1. (2×1)-reconstructed Si(100) surface with each dimer atom capped by a single H, etch step (*O)(*Si)(*SiH)SiF + HF(g) + H2O(g) → (*O)(*SiH)SiF2 + *SiH + H2O(g) (HF breaking the Si-Si back bond, with H2O as the proton's relay; O inserted in one of its back bonds), simulation box with 1.18 nm² in-plane area: r²SCAN+rVV10 (remark: this method missed its lab check on barriers; a higher saddle may lie on the way; the saddle covers only a later part of the step) activation barrier (from the adsorbed state) 0.93 eV, transition-state energy (relative to the separated reactants) -0.01 eV
2. otherwise H-passivated Si(001)-2×1 surface, reaction Ge2H6(g) → GeH3* + GeH3* (dissociative adsorption; GeH3 goes to the Ge atom and GeH3 to the Si atom) at neighbouring atoms of two dimers in one row (bare Si and bare Ge), slab model with a 2.36 nm² lateral cell: rev-vdW-DF2//r²SCAN+rVV10 (remark: r2SCAN+rVV10 missed its lab check on barriers) activation barrier (from the adsorbed state) 0.58 eV, transition-state energy (relative to the separated reactants) -0.14 eV, reverse barrier 2.37 eV
3. hydroxylated α-quartz SiO2(0001) with 9.7 geminal silanols per nm², etch step (*O)SiF3 + HF(g) → *OH + SiF4(g) (HF breaking the last Si-O back bond; once the site has reacted with 1 HF), periodic surface cell, 1.44 nm² in area: RPBE//r²SCAN+rVV10 (remark: r2SCAN+rVV10 missed its lab check on barriers; a higher saddle may lie on the way) activation barrier (from the adsorbed state) 1.71 eV, transition-state energy (relative to the separated reactants) 1.56 eV, reverse barrier (from the adsorbed products) 2.05 eV
4. bare wurtzite ZnO(10-10), ligand transfer O* + COCl2 → O-COCl* + Cl*, which hands Cl to a top Zn atom (originally bonded to 3 O), 1.34 nm² cell: r²SCAN+rVV10 (remark: not checked against measurements) activation barrier (from the adsorbed state) 0.06 eV, transition-state energy (relative to the separated reactants) -0.78 eV, reverse barrier 2.33 eV, overall barrier (largest rise from any state to a later one) 0.06 eV
5. Cl-covered Si(001)-(2×1) whose reaction site has one C atom directly underneath, reaction H2(g) + Cl* → H* + HCl(g) (exchange with a surface group; the two bonds swap partners) at a surface Si atom, slab model with a 2.36 nm² lateral cell: ωB97M-V//r²SCAN+rVV10 with a CCSD(T) cluster correction (remark: not checked against measurements) activation barrier (from the adsorbed state) 2.11 eV, transition-state energy (relative to the separated reactants) 2.07 eV, reverse barrier (from the adsorbed products) 1.55 eV
6. amorphous Si3N4 surface with 4.3 NH2 nm⁻² and 4.3 NH nm⁻², reaction N-H* + PH2(tBu) → N-PH(tBu)* + H2 (PH2(tBu) = (tert-butyl)phosphine), 1.16 nm² of surface per supercell: r²SCAN+rVV10 (remark: this method missed its lab check on barriers; its edge-sharing tetrahedra may be unusually reactive; one patch of a glass that a learned potential made; the slab has a lower form) activation barrier (from the adsorbed state) 2.36 eV, transition-state energy (relative to the separated reactants) 1.83 eV
7. bare copper(111), reaction Si(nBu)(OH)3 → C4H11O3Si* + H* (by C-H scission; Si(nBu)(OH)3 = butyltrihydroxysilane), 0.88 nm² of surface per supercell: optB88-vdW//r²SCAN+rVV10 (remark: r2SCAN+rVV10 missed its lab check on barriers; crowded by its periodic images) activation barrier (from the adsorbed state) 1.63 eV, transition-state energy (relative to the separated reactants) 0.64 eV
8. amorphous Al2O3 with 7.2 OH per 100 Å² of surface, reaction O-H* + GeH4 → O-GeH3* + H2, 1.11 nm² of surface per supercell: r²SCAN+rVV10 (remark: this method missed its lab check on barriers; a higher saddle may lie on the way; a lower path may exist; includes a surface proton's move; one patch of a glass that a learned potential made; other bonds change too; the slab has a lower form) activation barrier (from the adsorbed state) 1.67 eV